Calculated properties

* triclinic BiAu5S4 (P-1): r2SCAN density of states at the Fermi level with spin-orbit coupling 0.03 per eV per atom
* rhombohedral Au2Sb3 (R-3m): r²SCAN+rVV10 density of states at the Fermi level with spin-orbit coupling 0.49 per eV per atom
* monoclinic ScPd6Sb2 (C2/m): r2SCAN density of states at the Fermi level with spin-orbit coupling 0.41 per eV per atom
* Sr2YbCu2O4Cl2 (I4/mmm): r2SCAN density of states at the Fermi level with spin-orbit coupling 0.58 per eV per atom
* orthorhombic ZrTi2NiIr2Al3 (Amm2): r2SCAN density of states at the Fermi level with spin-orbit coupling 0.19 per eV per atom, atomisation energy per atom including spin-orbit effects 5.62 eV per atom
* monoclinic Pd4Ag3Au2 (C2/m): r2SCAN density of states at the Fermi level with spin-orbit coupling 0.33 per eV per atom
* orthorhombic Zr5Sb3 (Pnma): r2SCAN density of states at the Fermi level with spin-orbit coupling 0.57 per eV per atom
* tetragonal Zr2RhPt3Si4 (P-4m2): r2SCAN density of states at the Fermi level with spin-orbit coupling 0.24 per eV per atom, atomisation energy per atom including spin-orbit effects 6.07 eV per atom
* tetragonal La2Ni3CuSn4 (P-4m2): r2SCAN density of states at the Fermi level with spin-orbit coupling 0.50 per eV per atom
* Sc4Ni2IrCu (R-3m): r2SCAN density of states at the Fermi level with spin-orbit coupling 0.57 per eV per atom, atomisation energy per atom including spin-orbit effects 5.03 eV per atom
* cubic V6NiAu (Pm-3): r2SCAN density of states at the Fermi level with spin-orbit coupling 0.99 per eV per atom
* Y2IrPd3In2 (P3m1): r2SCAN density of states at the Fermi level with spin-orbit coupling 0.53 per eV per atom